Simulation summary

1. orthorhombic LaCrO₃(001) contacted by TiSi₂(021) [Cmcm]: r2SCAN+rVV10 with HSE06 band edges (remark: this method failed a lab check: a barrier's change between two metals on one substrate) Ec − EF at the interface 1.87 eV, EF − Ev at the interface 2.54 eV
2. Ge channel with an a-AlTaO₄ dielectric: r2SCAN with hybrid band edges (remark: a learned potential made the glass; this method failed its lab check) electron barrier from Ge into AlTaO₄ 2.208 eV, hole barrier from Ge into AlTaO₄ 3.535 eV
3. tetragonal Ga₂AsP(100) [zincblende (110)] contacted by α-Ti₃SiC₂(0001): r2SCAN+rVV10 with HSE06 band edges (remark: this method failed a lab check: a barrier's change between two metals on one substrate) Ec − EF at the interface 0.79 eV, EF − Ev at the interface 0.97 eV
4. Li on BeTe(001): r2SCAN with HSE06 band edges (remark: this method failed a lab check: a barrier's change between two contacts on one III–V crystal; this method failed a lab check: a barrier's change between two nitrides or other such compounds on Si or Ge) Ec − EF at the interface 0.48 eV, EF − Ev at the interface 1.93 eV
5. TaN/CdSe(101̄0) contact: r2SCAN with HSE06 band edges (remark: this method failed a lab check: a barrier's change between two contacts on one III–V crystal; this method failed a lab check: a barrier's change between two nitrides or other such compounds on Si or Ge) Ec − EF at the interface -0.15 eV, EF − Ev at the interface 1.57 eV
6. Rh₂Sn/Si(110) contact: r2SCAN with HSE06 band edges (remark: this method failed its lab check) Ec − EF at the interface 0.78 eV, EF − Ev at the interface 0.34 eV
7. V₅Si₃/c-BN(110) contact: r2SCAN with HSE06 band edges (remark: this method failed its lab check) Ec − EF at the interface 2.95 eV, EF − Ev at the interface 2.83 eV
8. Y in place of Ti at the interface of Ti(0001) on 4H-SiC(0001), 3.05×10¹⁴ per cm²: hybrid DFT (HSE06) (remark: the cell has a built-in field; an idealized interface; the same calculation in r2SCAN failed its lab check on Si and Ge) Schottky barrier height for electrons 1.10 eV, p-type Schottky barrier height 2.04 eV